r2SCAN+rVV10 predicts that the reaction AsH3 → AsH2* + H* on bare Ge(100), with buckled dimers (p(2×2)) (1.28 nm² cell) (remark: this method missed its lab check on barriers; a lower path may exist) has an activation energy Ea referenced to the adsorbed state of 0.41 eV and a TS energy relative to separated reactants of -0.41 eV. ωB97M-V//r2SCAN+rVV10 predicts that the reaction OH* + Hhfac → hfac* + H2O (Hhfac = hexafluoroacetylacetone (enol)) on methylated amorphous SiO2 with 2.8 Si-CH3/nm² and 1.4 OH/nm² (model of SiOCH) (1.45 nm² of surface per supercell) (remark: r2SCAN+rVV10 missed its lab check on barriers; one patch of a glass that a learned potential made; the slab may have a lower form) has an activation energy Ea referenced to the adsorbed state of 1.05 eV and a TS energy relative to separated reactants of 0.17 eV. RPBE//r2SCAN+rVV10 predicts that the etch step (*Si)SiH3 + H2O(g) → *SiH + SiH3(OH)(g) (H2O breaking the last Si-Si back bond) on Si(111) with every top Si atom bearing a single H (periodic surface cell, 1.15 nm² in area) (remark: r2SCAN+rVV10 missed its lab check on barriers) has an activation energy Ea, referenced to the adsorbed state of 1.52 eV, a TS energy relative to separated reactants of 1.58 eV, a reverse barrier from the adsorbed products of 1.98 eV and an overall activation barrier including product desorption (maximum energy increase from any state to a subsequent one) of 1.58 eV. rev-vdW-DF2 on r2SCAN+rVV10 geometries predicts that the reaction P-O + NH3 → P-NH2 + H-O of one molecule with one P-O bond in B/P co-doped amorphous silica (3 B and 2 P per 14 Si, Si28B6P4O75 supercell) (3-bond average, typical sites) (remark: barely checked against measurements; the glass is a bond-switching model; probably about 0.2 eV too low, to judge by coupled cluster on molecules; at some sites a higher saddle may lie on the way; at some sites the H passes by way of another atom; at some sites it includes the molecule's move from another atom, where it may react more easily) has a transition-state energy above the molecule's lowest state beside the bond of 1.87 eV. RPBE//r2SCAN+rVV10 gives the etch step (*NH)(*O)SiF2 + HF(g) → (*O)SiF3···*NH2 (HF adding across the Si-N back bond; once the site has reacted with 1 HF) on a-Si2N2O (1.7 NH2 nm⁻², 3.4 OH nm⁻², 3.4 NH nm⁻²) (1.18 nm² cell, at the silicon atom that initially has bonds of 1.58 and 1.60 Å to fluorine, 1.62 Å to oxygen and 1.68 Å to nitrogen) (remark: r2SCAN+rVV10 missed its lab check on barriers; a higher saddle may lie on the way; its edge-sharing tetrahedra may be unusually reactive; one patch of a glass that a learned potential made; one site of one small amorphous model; the surface is metastable, as it has a lower form) a forward barrier from the adsorbed state of 1.30 eV, a barrier height relative to the separated reactants of 0.85 eV and a reverse barrier height of 0.72 eV. rev-vdW-DF2//r2SCAN+rVV10 gives the ligand transfer F* + AlCl3 → Cl* + AlFCl2, which hands Cl to a top Ga atom (originally bonded to 3 F and 2 O) on (010) surface of fluorinated β-Ga2O3, 11.6 F atoms/nm² (periodic surface cell, 1.37 nm² in area) (remark: r2SCAN+rVV10 missed its lab check on barriers; a higher saddle may lie on the way; the surface is metastable, as it has a lower form) an activation energy Ea, referenced to the adsorbed state of 0.77 eV, a TS energy relative to separated reactants of -1.38 eV, a reverse barrier from the adsorbed products of 0.78 eV and an overall activation barrier including product desorption (maximum energy increase from any state to a subsequent one) of 1.53 eV. HSE06-D3(BJ)//r2SCAN+rVV10 gives the etch step (*N)2(*NH)SiF + PF5(g) → (*N)2SiF2···*NH(PF4) (PF5 adding across the Si-N back bond (to *NH)) on β-Si3N4(0001) with NH2 and NH coverages of 6.0 and 6.0 nm⁻² (simulation box with 1.50 nm² in-plane area) (remark: r2SCAN+rVV10 missed its lab check on barriers; a higher saddle may lie on the way; other bonds change too; the saddle covers only a later part of the step) a forward barrier from the adsorbed state of 4.47 eV, a barrier height relative to the separated reactants of 4.05 eV and an Ea,overall (largest value of later-state energy minus earlier-state energy) of 4.47 eV. HSE06-D3(BJ)//r2SCAN+rVV10 with a ωB97M-V cluster correction gives the reaction GeCl2(g) + H* → GeHCl2* (insertion in a surface bond) at a surface Ge atom next to Ge on H-covered Si(001)-2×1 (2.36 nm² cell) (remark: not checked against measurements) a forward barrier from the adsorbed state of 1.29 eV, an ETS relative to the separated reactants of 0.68 eV, an activation barrier for the reverse reaction of 1.77 eV and an overall kinetic barrier (largest E_later − E_earlier over all pairs of states) of 1.29 eV. ωB97M-V//r2SCAN+rVV10 predicts that the reaction HfCpCl3 → Hf(C5H5)Cl2* + Cl* (HfCpCl3 = trichloro(cyclopentadienyl)hafnium) on amorphous WO3 with 4.1 OH per nm² (a model of tungsten's native oxide) (1.46 nm² cell) (remark: r2SCAN+rVV10 missed its lab check on barriers; one patch of a glass that a learned potential made) has an activation energy Ea referenced to the adsorbed state of 1.37 eV and a TS energy relative to separated reactants of 0.07 eV. rev-vdW-DF2//r2SCAN+rVV10 gives the ligand transfer F* + TiCl4 → Cl* + TiFCl3, which hands Cl to a top Al atom (originally bonded to 2 O and 2 F) on fluorinated alpha-Al2O3(0001), 10.2 F/nm² (periodic surface cell, 1.37 nm² in area) (remark: r2SCAN+rVV10 missed its lab check on barriers; a higher saddle may lie on the way; a lower path may exist; the starting site has a lower form) an activation energy Ea, referenced to the adsorbed state of 0.07 eV, a TS energy relative to separated reactants of -0.56 eV, a reverse barrier from the adsorbed products of 0.14 eV and an overall activation barrier including product desorption (maximum energy increase from any state to a subsequent one) of 0.70 eV. r2SCAN+rVV10 predicts that the etch step *RuF3 + *F → RuF4(g) (the Ru is an adatom, and takes F from the terrace) on Ru(0001) + 4.0 F nm⁻² (terrace) (periodic surface cell, 1.01 nm² in area) (remark: not checked against measurements; a higher saddle may lie on the way; a structure isn't fully relaxed) has a forward activation energy of 0.63 eV and a reverse barrier from the adsorbed products of 0.15 eV. rev-vdW-DF2//r2SCAN+rVV10 predicts that the reaction pyridine → C5H4N* + H* (by C-H scission) on TiN(111), with a full layer of O in the places of the next N, and H on one O in three (0.93 nm² cell) (remark: r2SCAN+rVV10 missed its lab check on barriers; from a constrained structure, not a true saddle) has an activation energy Ea referenced to the adsorbed state of 3.59 eV and a TS energy relative to separated reactants of 2.81 eV. optB88-vdW//r2SCAN+rVV10 gives the reaction C6H5S* + H2O → PhSH + OH* at a full inhibitor layer of benzenethiol (bound by PhSH + OH* → C6H5S* + H2O; 4.2 per nm²) on amorphous HfO2 film surface with an areal OH density of 6.7/nm² (1.19 nm² of surface per supercell) (remark: r2SCAN+rVV10 missed its lab check on layers' densities and losses; a higher saddle may lie on the way; an unconfirmed saddle; one patch of a glass that a learned potential made; the top comes before the co-reactant splits) an activation energy Ea referenced to the adsorbed state of 1.28 eV and a TS energy relative to separated reactants of 0.24 eV. optB88-vdW//r2SCAN+rVV10 gives the reaction Mo(NMe2)4 → Mo(NMe2)3* + NMe2* (Mo(NMe2)4 = tetrakis(dimethylamido)molybdenum) at a full inhibitor layer of acetic acid (bound by AcOH → C2H3O* + O* + ½ H2; 3.9 per nm²), less one molecule per cell, on pristine Mo(110) (1.54 nm² of surface per supercell) (remark: not checked against measurements; its electronic state is in doubt; the adsorbed precursor is ionized, so this holds only at about one per cell) an activation energy Ea referenced to the adsorbed state of 0.42 eV. rev-vdW-DF2 on r2SCAN+rVV10 geometries gives the reaction Si-N + NH3 → Si-NH2 + H-N of one molecule with one Si-N bond in amorphous silicon nitride with 20 at.% incorporated H (SiN:H, simulated as Si44N62H26) (at one 1.79 Å bond picked for a low transition state and for a low product, with the attacked Si bonded to 1 H and 3 N, and the leaving N to 1 H and 2 Si at angles of 109° and 136° to the bond) (remark: barely checked against measurements; the glass is a bond-switching model; probably about 0.2 eV too low, to judge by coupled cluster on molecules) a transition-state energy above the molecule's lowest state beside the bond of 0.74 eV. PBE0-D3(BJ) on r2SCAN+rVV10 geometries predicts that the reaction Zr-O + H2O → Zr-OH + H-O of one molecule with one Zr-O bond in amorphous-phase Zr2Al2O7 (single 2.18 Å bond picked for low TS energy, attacked Zr 6-fold coordinated by O, leaving O 3-fold coordinated by Zr with its other bonds at 104° and 133° to this one) (remark: barely checked against measurements; a learned potential made the glass; other bonds change too; probably about 0.2 eV too low, to judge by coupled cluster on molecules; the search is unsure in glasses with a metal; includes the molecule's move from another atom, where it may react more easily; next to no barrier is left with zero-point energy; the attacked bond doesn't fully break; a higher saddle may lie on the way) has a transition-state energy above the molecule's lowest state beside the bond of 0.01 eV. rev-vdW-DF2//r2SCAN+rVV10 predicts that the reaction GaCH3(g) + H* → GaH(CH3)* (insertion in a surface bond) at a surface Al atom on H-terminated AlN(0001) (θ_H = 0.75 ML, cell area 1.00 nm²) (remark: not checked against measurements; the saddle may be that of another motion) has an Ea (relative to the adsorbed state) of 1.41 eV and a transition state energy with respect to the isolated reactants of -1.12 eV. rev-vdW-DF2//r2SCAN+rVV10 gives the reaction SiH3CH3(g) → SiH2CH3* + H* (dissociative adsorption; SiH2CH3 goes to the C atom and H to the Si atom) at the two atoms of one dimer (bare Si and bare C) on adsorbate-free Si(001)-(2×1) (slab model with a 2.36 nm² lateral cell) (remark: r2SCAN+rVV10 missed its lab check on barriers) an Ea (relative to the adsorbed state) of 0.12 eV, a transition state energy with respect to the isolated reactants of -0.24 eV, an activation energy of the reverse reaction of 1.89 eV and an overall kinetic barrier (largest cumulative energy climb between any state and a later one) of 0.12 eV. rev-vdW-DF2//r2SCAN+rVV10 predicts that the reaction GeH4(g) + Cl* → H* + GeH3Cl(g) (exchange with a surface group; the two bonds swap partners) at a surface Sn atom next to Ge on Cl-covered Ge(001)-2×1 (2.56 nm² cell) (remark: not checked against measurements) has an Ea (relative to the adsorbed state) of 1.22 eV, a transition state energy with respect to the isolated reactants of 1.09 eV, a reverse barrier from the adsorbed products of 1.02 eV and an effective energy barrier including the desorption step (largest climb from any state to any later state) of 1.22 eV. HSE06-D3(BJ)//r2SCAN+rVV10 predicts that the reaction O-H* + Ru(dmpd)2 → O-Ru(dmpd)* + Hdmpd (Ru(dmpd)2 = bis(2,4-dimethylpentadienyl)ruthenium) on amorphous TiO2 film surface with an areal OH density of 4.1/nm² (1.46 nm² of surface per supercell) (remark: r2SCAN+rVV10 missed its lab check on barriers; one patch of a glass that a learned potential made) has an activation energy Ea referenced to the adsorbed state of 0.80 eV and a TS energy relative to separated reactants of -0.74 eV. r2SCAN on r2SCAN+rVV10 geometries gives the reaction Mg-O + H2O → Mg-OH + H-O of one molecule with one Mg-O bond in amorphous-phase MgAl2O4 (reaction at the bond whose TS lies lowest of those examined) (remark: barely checked against measurements; a learned potential made the glass; probably about 0.2 eV too low, to judge by coupled cluster on molecules; the search is unsure in glasses with a metal; the molecule may have easier ways to react) a transition-state energy above the molecule's lowest state beside the bond of 0.02 eV. RPBE//r2SCAN+rVV10 predicts that the reaction MoO2Cl2 → MoO2Cl* + Cl* on pristine Pt(111) (1.07 nm² of surface per supercell) (remark: r2SCAN+rVV10 missed its lab check on barriers; a higher saddle may lie on the way; a lower path may exist; its electronic state is in doubt; the adsorbed molecule has a nearly broken bond) has an activation energy Ea referenced to the adsorbed state of 0.01 eV.